Computed values

At the PBEsol level, ZrCu (Pm-3m) shows a Fermi-surface average of vF of 2.989 10⁵ m/s.
According to SCAN, rhombohedral TiNaNBr (#160) (+3% biaxial strain in the (0001) plane) has a Fermi-surface average of vF of 2.425 10⁵ m/s and a maximum site-projected spin moment of 0.856 Bohr magnetons.